At the r2SCAN+rVV10 level, Mn2O6W in P-31c, trigonal shows a net magnetic moment μ of 0.22 μB per atom. At the r2SCAN+rVV10 level, Cu3VSe4 (copper vanadium selenide) in P-43m, cubic shows a rigidity modulus of 25 GPa and a Young's modulus (Y) of 62 GPa. At the r2SCAN+D3 level, SiH3F3·H2O in P2_1, monoclinic shows a mass per unit volume of 1.55 g/cm^3. According to r2SCANh, Ba2BiO6Sc in Fm-3m, cubic has a cell volume per atom of 14.6 Å³ per atom. According to DFT-r2SCAN, LiGdCl4 in I41/a has an E_form of -2.42 eV atom⁻¹. According to DFT-r2SCAN, AlF6LiRb2 in Fm-3m, cubic has a rigidity modulus of 18.2 GPa. According to DFT-r2SCAN, Ba3O5Rh in Immm, orthorhombic (remark: the magnetic order is undecided) has a highest magnetic moment on any atom of 0.51 μ_B, a magnetic polarization J of 0.08 T, an abs(P(EF)) of 100 % and an energy of the lowest non-ferromagnetic order relative to the ferromagnetic state of 0.0 meV per magnetic atom. At the DFT-PBE level, La5V4N10 in I4/mmm shows a cell volume per atom of 13.9 Å³ per atom. At the r2SCAN+rVV10 level, InLuS2 in R-3m, rhombohedral shows a cell volume per atom of 24.1 Å³ per atom. At the r2SCAN+rVV10 level, CsN2Nb in Fd-3m, cubic shows an E_form of -1.04 eV atom⁻¹. At the r2SCAN+rVV10 level, MnBr3 (manganese tribromide) in R3, rhombohedral shows a net magnetic moment μ of 1.00 μB per atom. According to r2SCAN+rVV10, SrCl2 (strontium chloride) in P6_3mc, hexagonal has a mass per unit volume of 3.09 g/cm^3 and a cohesive energy per atom of 4.37 eV atom⁻¹. Experiment gives SrCl2 (Fm-3m) a cohesive energy of 295.2 kcal/mol. Experiment gives SrCl2 (cubic, Fm-3m) a density of 3.052 g/cm³ (298 K). According to DFT-r2SCAN, ThP2O7 (thorium pyrophosphate) in R-3m, rhombohedral has an E_form of -2.96 eV atom⁻¹. According to DFT-r2SCAN, Ge2SiTaW4 in I4/mcm, tetragonal has a mass per unit volume of 15.00 g/cm^3, a cohesive energy per atom of 6.54 eV atom⁻¹ and a density of states at the Fermi energy of 0.55 per eV per atom. According to r2SCAN+rVV10, YbCO in C2/m has a cell volume per atom of 13.3 Å³ per atom. At the DD-RSH-CAM with spin-orbit coupling level, Rb2LiYP2 in P-4m2 shows an offset of the lowest direct gap above the band gap calculated with DD-RSH-CAM of 0.27 eV.